compound & space group & system & method & remark & result \\
\hline
AlTi3N & Cmcm & (010) facet, terminated by half a layer of Al over 2 Ti & r²SCAN & - & work function 4.01 eV \\
indium orthovanadate-I & - & v_O[0] defect, O-rich chemical potentials, position 8j, (x, y, z) = (0.14, 0.35, 0.03) & r²SCAN & - & unrelaxed formation energy 4.97 eV; change of net moment 0.0 μB \\
Tl5Ce3 & Cmcm & (111) facet, terminated by Tl over Tl and Ce & r²SCAN & - & outer atoms move out from slab middle (Tl) -0.07 Å \\
SrPt2 & Fd-3m & (100) surface, ending in half a plane of Sr over 2 Pt & r²SCAN & - & work function 3.02 eV \\
La2(SeO3)3 & Pnma & C on O's site, site 8d at 0.06 0.66 0.76 & r2SCAN with HSE06 band edges & further charges may be stable & unpaired electrons (charge +4) 0.00; unpaired electrons (charge +2) 0.00; unpaired electrons (charge +1) 1; unpaired electrons (charge 0) 0.00 \\
(Gd0.75Ho0.25)2Ti2O7 & Fd-3m & random substitutional alloy & r²SCAN & The cell didn't keep the structure that is given, since the atoms of one kind of site moved 0.09 Å together, so its values are those of a distorted form & mean sizes of spin moments in atomic spheres without the 4f moments of Ho (Gd) 6.82 μB \\
příbramite (copper antimony diselenide) & - & Cr_Cu defect & r2SCAN+rVV10 with HSE06 band edges & - & zero phonon line (hole capture at charge 0) 0.65 eV; relaxation energy (hole capture at charge 0) 0.13 eV; emission peak if radiative (hole capture at charge 0) 0.52 eV; emission width at 300 K (hole capture at charge 0) 0.19 eV \\
SnGa4Sb2Te & I-42m & V_Te[0] defect, Te-rich & r2SCAN+rVV10 & - & formation energy 3.47 eV \\
MoNdO4Br & P-1 & - & r2SCAN with HSE06 band edges & only lower bounds & p type limit above valence band 0.21 eV \\
α-VSr2O4 & I4/mmm & - & r2SCAN+U & - & formation energy -3.01 eV per atom \\
h-boron nitride & P6_3/mmc & V_N defect & DD-RSH-CAM & - & emission width at 300 K (hole capture at charge 0) 0.76 eV \\
AgAlGe2O6 & C2/c & (110) surface, ending in O over Ag, from the bulk band edges & r²SCAN & - & electron affinity 6.06 eV \\
Ca5MgTe6 & C2/m & interstitial Mg, in the growth that favours it most & r2SCAN+rVV10 with HSE06 band edges & further charges may be stable & formation energy with Fermi level in mid gap 1.23 eV \\
SrGeOSe2 & P2_12_12_1 & (011) facet, terminated by Sr over Se & r²SCAN & - & filled surface states above valence top 0.74 eV; empty surface states below conduction bottom 0.74 eV; tensile surface stress averaged over directions -0.3 N/m \\
Ge3N4 & P31c & interstitial N & r2SCAN with HSE06 band edges & further charges may be stable & zero phonon line (hole capture at charge -1) 2.34 eV; relaxation energy (hole capture at charge -1) 1.07 eV; mean phonon energy (hole capture at charge -1) 71 meV; lower bound on the Huang Rhys factor (hole capture at charge -1) 15.1; classical barrier to nonradiative capture (hole capture at charge -1) 0.37 eV; emission peak if radiative (hole capture at charge -1) 1.26 eV \\
InAl3As4 & P-43m & neutral Al vacancy, Al-rich & r²SCAN & - & unrelaxed formation energy 4.87 eV \\
Ti2K6O7 & P2_1/c & (10-2) facet, terminated by KO over K, from the bulk band edges & r²SCAN & - & electron affinity 0.01 eV \\
half-Heusler BiNiTm & - & (100) facet, terminated by TmBi over Ni & r²SCAN & - & work function 3.11 eV \\
Sr2Sb2O2S3 & C2/m & (20-1) facet, terminated by S over Sb & r²SCAN & - & surface energy 0.34 J/m² \\
BiGeTe3 & P-31m & F_Te defect & r2SCAN+rVV10 with HSE06 band edges & - & transition level above valence band (+1/-1) 0.27 eV; transition level below conduction band (+1/-1) 0.48 eV \\
InSiS3 & C2/m & - & HSE & - & theoretical layer band gap 2.49 eV \\
m-hafnium(IV) oxide & - & La_Hf–Sr_Hf & HSE & the host may rearrange around La_Hf–Sr_Hf(0); shallow levels aren't counted & highest stable charge 0 e \\
AgCaP & P-62m & V_P defect, site 1a: 0 0 0 & r2SCAN with HSE06 band edges & - & transition level above valence band (+1/0) 0.15 eV; transition level below conduction band (+1/0) 0.01 eV \\
rhodium(III) fluoride (RhF3) & R-3c & (10-11) facet, terminated by half a layer of Rh over F, from the bulk band edges & r²SCAN & - & electron affinity 5.10 eV \\